At the DFT-r2SCAN level, PdBi in P21/c shows a plasma frequency of 4.86 eV, a rms Fermi velocity of 6.65 ×10⁵ m/s, a resistivity times mean free path of 14.7 ×10⁻¹⁶ Ω m², a lowest plasma frequency of 4.76 eV, a highest plasma frequency of 4.95 eV and a resistivity times mean free path along best axis of 14.1 ×10⁻¹⁶ Ω m².

According to DFT-r2SCAN, LaMgIn2 in Cmcm has a plasma frequency of 3.42 eV, a rms Fermi velocity of 4.78 ×10⁵ m/s, a resistivity times mean free path of 21.6 ×10⁻¹⁶ Ω m², a lowest plasma frequency of 2.93 eV, a highest plasma frequency of 3.83 eV and a resistivity times mean free path along best axis of 19.4 ×10⁻¹⁶ Ω m².

According to DFT-r2SCAN, CaY3Au2 in Pmc21 has a plasma frequency of 2.13 eV, a rms Fermi velocity of 2.32 ×10⁵ m/s, a resistivity times mean free path of 27.1 ×10⁻¹⁶ Ω m², a lowest plasma frequency of 1.29 eV, a highest plasma frequency of 3.04 eV and a resistivity times mean free path along best axis of 13.9 ×10⁻¹⁶ Ω m².

At the DFT-r2SCAN level, Y7NiSe5 in Cmcm shows a plasma frequency of 2.44 eV, a rms Fermi velocity of 3.31 ×10⁵ m/s, a resistivity times mean free path of 30.4 ×10⁻¹⁶ Ω m², a lowest plasma frequency of 2.03 eV, a highest plasma frequency of 2.87 eV and a resistivity times mean free path along best axis of 22.7 ×10⁻¹⁶ Ω m².

At the DFT-r2SCAN level, Rh2InGa2 in P4/mbm shows a plasma frequency of 4.90 eV, a rms Fermi velocity of 7.71 ×10⁵ m/s, a resistivity times mean free path of 16.6 ×10⁻¹⁶ Ω m², a lowest plasma frequency of 3.76 eV, a highest plasma frequency of 5.38 eV and a resistivity times mean free path along best axis of 14.2 ×10⁻¹⁶ Ω m².

According to DFT-r2SCAN, La2Pt3InGa4 in P-4m2 has a plasma frequency of 4.23 eV, a rms Fermi velocity of 5.40 ×10⁵ m/s, a resistivity times mean free path of 15.6 ×10⁻¹⁶ Ω m², a lowest plasma frequency of 2.57 eV, a highest plasma frequency of 4.85 eV and a resistivity times mean free path along best axis of 11.9 ×10⁻¹⁶ Ω m².

According to DFT-r2SCAN, RbMn4S8 in R-3m has a plasma frequency of 1.30 eV, a rms Fermi velocity of 2.46 ×10⁵ m/s, a resistivity times mean free path of 78.6 ×10⁻¹⁶ Ω m², a lowest plasma frequency of 0.25 eV, a highest plasma frequency of 1.58 eV and a resistivity times mean free path along best axis of 53.2 ×10⁻¹⁶ Ω m².

At the DFT-r2SCAN level, Co2As in P-62m shows a plasma frequency of 1.42 eV, a rms Fermi velocity of 1.87 ×10⁵ m/s, a resistivity times mean free path of 51.3 ×10⁻¹⁶ Ω m², a lowest plasma frequency of 1.18 eV, a highest plasma frequency of 1.81 eV and a resistivity times mean free path along best axis of 29.6 ×10⁻¹⁶ Ω m².

According to DFT-r2SCAN, MgCu3Zn3 in P63/m has a plasma frequency of 7.10 eV, a rms Fermi velocity of 9.94 ×10⁵ m/s, a resistivity times mean free path of 10.1 ×10⁻¹⁶ Ω m², a lowest plasma frequency of 6.51 eV, a highest plasma frequency of 8.14 eV and a resistivity times mean free path along best axis of 8.26 ×10⁻¹⁶ Ω m².

At the DFT-r2SCAN level, Y8Al3Ge9 in C2/m shows a plasma frequency of 3.36 eV, a rms Fermi velocity of 4.68 ×10⁵ m/s, a resistivity times mean free path of 22.0 ×10⁻¹⁶ Ω m², a lowest plasma frequency of 2.32 eV, a highest plasma frequency of 4.14 eV and a resistivity times mean free path along best axis of 16.0 ×10⁻¹⁶ Ω m².

According to DFT-r2SCAN, Ti4PtN2 in Cmcm has a plasma frequency of 3.55 eV, a rms Fermi velocity of 3.31 ×10⁵ m/s, a resistivity times mean free path of 13.5 ×10⁻¹⁶ Ω m², a lowest plasma frequency of 2.32 eV, a highest plasma frequency of 4.68 eV and a resistivity times mean free path along best axis of 8.34 ×10⁻¹⁶ Ω m².

At the DFT-r2SCAN level, CaIrGe in Pnma shows a plasma frequency of 3.55 eV, a rms Fermi velocity of 4.43 ×10⁵ m/s, a resistivity times mean free path of 18.0 ×10⁻¹⁶ Ω m², a lowest plasma frequency of 2.48 eV, a highest plasma frequency of 4.33 eV and a resistivity times mean free path along best axis of 12.5 ×10⁻¹⁶ Ω m².

At the DFT-r2SCAN level, Ca2Pt3ZnSi4 in P-4m2 shows a plasma frequency of 5.21 eV, a rms Fermi velocity of 7.03 ×10⁵ m/s, a resistivity times mean free path of 13.4 ×10⁻¹⁶ Ω m², a lowest plasma frequency of 3.80 eV, a highest plasma frequency of 5.78 eV and a resistivity times mean free path along best axis of 11.0 ×10⁻¹⁶ Ω m².

At the DFT-r2SCAN level, AgAuIn2 in Amm2 shows a plasma frequency of 7.48 eV, a rms Fermi velocity of 12.3 ×10⁵ m/s, a resistivity times mean free path of 11.1 ×10⁻¹⁶ Ω m², a lowest plasma frequency of 7.14 eV, a highest plasma frequency of 7.93 eV and a resistivity times mean free path along best axis of 10.0 ×10⁻¹⁶ Ω m².

At the r2SCAN+rVV10 level, Ca3Bi2O in Cmcm shows a plasma frequency of 4.89 eV, a rms Fermi velocity of 13.9 ×10⁵ m/s, a resistivity times mean free path of 28.5 ×10⁻¹⁶ Ω m², a lowest plasma frequency of 0.14 eV, a highest plasma frequency of 6.83 eV and a resistivity times mean free path along best axis of 14.0 ×10⁻¹⁶ Ω m².

According to DFT-r2SCAN, La2Au4ZnGe3 in P-4m2 has a plasma frequency of 4.39 eV, a rms Fermi velocity of 6.58 ×10⁵ m/s, a resistivity times mean free path of 18.1 ×10⁻¹⁶ Ω m², a lowest plasma frequency of 3.69 eV, a highest plasma frequency of 4.70 eV and a resistivity times mean free path along best axis of 15.4 ×10⁻¹⁶ Ω m².

At the DFT-r2SCAN level, YFe2BC in Cmcm shows a plasma frequency of 2.52 eV, a rms Fermi velocity of 3.23 ×10⁵ m/s, a resistivity times mean free path of 27.1 ×10⁻¹⁶ Ω m², a lowest plasma frequency of 1.36 eV, a highest plasma frequency of 2.95 eV and a resistivity times mean free path along best axis of 20.4 ×10⁻¹⁶ Ω m².

According to DFT-r2SCAN, Sr2Mg12Au7 in P-6 has a plasma frequency of 4.33 eV, a rms Fermi velocity of 6.02 ×10⁵ m/s, a resistivity times mean free path of 17.3 ×10⁻¹⁶ Ω m², a lowest plasma frequency of 3.87 eV, a highest plasma frequency of 5.13 eV and a resistivity times mean free path along best axis of 12.3 ×10⁻¹⁶ Ω m².

At the DFT-r2SCAN level, Mg2Ag2Au in C2/m shows a plasma frequency of 7.40 eV, a rms Fermi velocity of 12.0 ×10⁵ m/s, a resistivity times mean free path of 11.1 ×10⁻¹⁶ Ω m², a lowest plasma frequency of 6.93 eV, a highest plasma frequency of 7.94 eV and a resistivity times mean free path along best axis of 10.2 ×10⁻¹⁶ Ω m².

At the DFT-r2SCAN level, Y2SiAs in Cmcm shows a plasma frequency of 2.59 eV, a rms Fermi velocity of 4.61 ×10⁵ m/s, a resistivity times mean free path of 35.0 ×10⁻¹⁶ Ω m², a lowest plasma frequency of 2.18 eV, a highest plasma frequency of 3.24 eV and a resistivity times mean free path along best axis of 20.7 ×10⁻¹⁶ Ω m².

At the DFT-r2SCAN level, HfRhIrAl in F-43m shows a plasma frequency of 4.58 eV, a rms Fermi velocity of 4.34 ×10⁵ m/s, a resistivity times mean free path of 11.3 ×10⁻¹⁶ Ω m² and a spin polarisation of current of 20 %.

According to DFT-r2SCAN, Pd8SbAs2 in C2/m has a plasma frequency of 3.93 eV, a rms Fermi velocity of 5.44 ×10⁵ m/s, a resistivity times mean free path of 18.5 ×10⁻¹⁶ Ω m², a lowest plasma frequency of 3.42 eV, a highest plasma frequency of 4.39 eV and a resistivity times mean free path along best axis of 16.1 ×10⁻¹⁶ Ω m².

According to DFT-r2SCAN, Sc2ZrTiP4 in P2/m has a plasma frequency of 4.42 eV, a rms Fermi velocity of 5.30 ×10⁵ m/s, a resistivity times mean free path of 14.3 ×10⁻¹⁶ Ω m², a lowest plasma frequency of 4.20 eV, a highest plasma frequency of 4.68 eV and a resistivity times mean free path along best axis of 13.2 ×10⁻¹⁶ Ω m².

According to DFT-r2SCAN, WNi3Rh4 in Pmma has a plasma frequency of 3.58 eV, a rms Fermi velocity of 2.50 ×10⁵ m/s, a resistivity times mean free path of 10.7 ×10⁻¹⁶ Ω m², a lowest plasma frequency of 3.27 eV, a highest plasma frequency of 3.97 eV and a resistivity times mean free path along best axis of 9.18 ×10⁻¹⁶ Ω m².